Calculated properties

- cubic VGa$_3$ in Pm$\bar{3}$n, cubic, at 15 GPa: DFT-PBE (remark: not the ground state) density of states within about 0.2 eV of the Fermi energy 0.810 states/eV per atom, spin polarization around the Fermi energy 61.12 %, highest spin magnetic moment among all atomic sites 0.411 μ_B
- infinite-layer CaCuO$_2$: DFT-PBE density of states within about 0.2 eV of the Fermi energy 0.180 states/eV per atom, mean Fermi speed 6.542 10⁵ m/s, G$_{Hill}$ 61.80 GPa, polycrystalline Young's modulus (Hill) 157.8 GPa, stiffness matrix element C11 282.7 GPa, stiffness matrix element C12 146.9 GPa
- tetragonal LaPd$_2$Ge$_2$ in I4/mmm, tetragonal: LDA (VWN) density of states within about 0.2 eV of the Fermi energy 0.582 states/eV per atom
- Bi2SbTe2S in P-3m1: DFT (LDA) density of states within about 0.2 eV of the Fermi energy 0.585 states/eV per atom
- orthorhombic FeNiB in Fmmm, orthorhombic, -1.5% uniaxial strain along [001]: DFT-PBEsol density of states within about 0.2 eV of the Fermi energy 0.854 states/eV per atom, spin polarization around the Fermi energy -11.96 %, highest spin magnetic moment among all atomic sites 1.580 μ_B, E(ε) − E(0) 1.902 meV per atom, uniaxial stress (tension positive) -4.757 GPa
- tetragonal SiGa in I$\bar{4}$m2, tetragonal: PBE+SOC density of states within about 0.2 eV of the Fermi energy 0.424 states/eV per atom, mean Fermi speed 11.55 10⁵ m/s
- AuCd in P63/mmc, on the lattice of AuSn: PBE+D3(BJ) density of states within about 0.2 eV of the Fermi energy 0.273 states/eV per atom, mean Fermi speed 10.92 10⁵ m/s
- orthorhombic SrScSn$_2$Si$_2$ in Amm2, orthorhombic, -1% biaxial strain in the (001) plane: DFT-PBEsol density of states within about 0.2 eV of the Fermi energy 0.446 states/eV per atom, avg. in-plane stress (+ = tension) -1.114 GPa
- orthorhombic PtAgSnSb in Pmn2$_1$, orthorhombic, on the lattice of CoAgSnSb: DFT-r2SCAN density of states within about 0.2 eV of the Fermi energy 0.419 states/eV per atom
- tetragonal Sc$_2$V$_2$NiCu in P4/mmm, tetragonal: BLYP density of states within about 0.2 eV of the Fermi energy 0.909 states/eV per atom
- cubic AgIn$_2$ in Fm$\bar{3}$m, cubic: DFT-r2SCAN density of states within about 0.2 eV of the Fermi energy 0.349 states/eV per atom, mean Fermi speed 13.03 10⁵ m/s
- cubic Laves phase ZrZn$_2$, -1% uniaxial strain along [001]: DFT-PBEsol density of states within about 0.2 eV of the Fermi energy 1.223 states/eV per atom, E(ε) − E(0) 1.045 meV per atom